Computed values

1. rutile TiO<sub>2</sub> supercell (8 formula units) with 1 B and 1 Ta substituting for Ti atoms, lowest in energy of the arrangements tried, relaxed to σ<sub>ij</sub> = 0, P1 space group, indexed on the ideal rutile cell with a ≤ b: r2SCAN+rVV10 (remark: this method missed its lab check; the cell is polar, so this may be a frozen ferroelectric's response; undoped rutile TiO2 comes out much too soft) polar soft-mode frequency ω<sub>SM</sub> along a 49 1/cm, b-axis soft-mode frequency 49 1/cm, ω<sub>soft</sub> (E ∥ c) 248 1/cm, fraction of the a-axis ionic permittivity due to the soft mode 0.30, fractional soft-mode contribution to ε<sub>ion</sub> along b 0.15, c-axis soft-mode contribution normalized to the c-axis ionic dielectric constant 0.51
2. Li-doped, O-deficient tetragonal ZrO<sub>2</sub> (P42/nmc) with Li on 6.25% of cation sites and compensating vacancies on 4.69% of O sites, zero stress, one Zr<sub>30</sub>Li<sub>2</sub>O<sub>61</sub> special quasirandom structure (SQS): r²SCAN (remark: not checked against measurements; the tetragonal cell has distorted in this method) smallest of the three pseudocubic lattice parameters 5.106 Å, intermediate pseudocubic lattice constant 5.111 Å, longest pseudocubic lattice constant 5.166 Å
3. hexagonal Ti<sub>2</sub>TlC (P6<sub>3</sub>/mmc): r²SCAN length of lattice vector a 3.161 Å, c-axis length 14.114 Å [lab value: a = 3.15, c = 13.98 Å (MAX phase)]
4. gaseous GeH(OH)3⁺, doublet, cation of: trihydroxygermane: ωB97X-D3(BJ) net Hirshfeld charge on the Ge atom 0.74 e, net Hirshfeld charge on the single-atom hydrogen ligand of the central germanium 0.05 e, lowest Hirshfeld charge on a single hydroxo ligand -0.04 e, max. Hirshfeld charge per OH ligand 0.13 e, Hirshfeld atomic spin population of germanium 0.00, unpaired spin population on the terminal H of the central Ge from Hirshfeld analysis 0.00
5. wurtzite gallium nitride, Tc at the Ga position, total magnetic moment 2 μB for q = +2 and 1 μB for q = +1: HISS mass-weighted structural difference ΔQ = (Σ m<sub>i</sub> ΔR_i²)^½ between charge states +2 and +1 1.37 amu^½ Å, largest atom displacement on changing charge state, +2/+1 0.08 Å
6. sublimation 1/2 Ga2(dmae)2(Me)4(s) → GaC6H16NO(g), molecular crystal, space group Pna21, hypothetical packing copied from the In analogue: rev-vdW-DF2 (remark: this method missed its lab check on differences between like compounds; probably too high, as the crystal has no thermal expansion or disorder) sublimation entropy ΔS<sub>sub</sub> at 298 K and 1 bar 207 J/(mol K)
7. near-interface oxygen vacancy in a-Al<sub>2</sub>O<sub>3</sub>/a-InGaZnO<sub>4</sub>, layer: amorphous InGaZnO<sub>4</sub>, distance from interface 2: 6.6 Å, bonded atoms: 2 Ga + 1 In + 1 Zn: TASK (remark: one site in one model; includes a wider rearrangement of the stack; not converged with the cell's size; a lower structure may be missing; the same calculation in HSE06 missed its lab check) effective correlation energy U_eff at charge state +1 -0.97 eV
8. trigonal RhGe<sub>4</sub> (P3<sub>1</sub>21), r2SCAN-optimized geometry: r²SCAN ρλ along the a axis at constant λ 46.5 ×10⁻¹⁶ Ω m², product of bulk resistivity and electron mean free path for current along c, with constant mean free path 21.1 ×10⁻¹⁶ Ω m², resistivity-mean free path product ρλ in the constant-λ approximation (from the orientationally averaged conductivity) 33.2 ×10⁻¹⁶ Ω m²